Calculated properties

With r²SCAN, we obtain for Fe replacing Al in scandium trialuminide (Pm$\bar{3}$m) (remark: not checked against measurements) a formation energy above that of the most favorable Fe site, at the Al-rich extreme where the formation energy of a native defect falls to zero of 0.64 eV, a formation energy above that of the most favorable Fe site, at the Sc-rich extreme where the formation energy of a native defect falls to zero of 0.00 eV and a formation energy relative to the most stable Fe site, at the midpoint of the chemical potential range of 0.00 eV.
With r²SCAN, we obtain for Fe replacing Si in nickel monosilicide (Pnma) (remark: not checked against measurements) a formation energy above that of the most favorable Fe site, at the Ni-rich extreme where the formation energy of a native defect falls to zero of 0.00 eV, a formation energy above that of the most favorable Fe site, at the Si-rich extreme where the formation energy of a native defect falls to zero of 3.93 eV and a formation energy relative to the most stable Fe site, at the midpoint of the chemical potential range of 1.82 eV.